DFT results

We ran r2SCAN+rVV10 on the diamond(100)-(2×1) surface with H on both atoms of every dimer, one each, following adsorption of 4.0 HF per nm² (cell area 1.01 nm²) (remark: a rebuilt layer, which a real surface needn't reach; from a provisional projection) and found that its average back-bond ICOHP to C before surface modification (bonds that stay intact, surface C that receives 1 added H) is -10.65 eV and its back-bond strength as mean ICOHP after modification, intact C–C bonds of surface C bonded to 1 added H is -10.70 eV.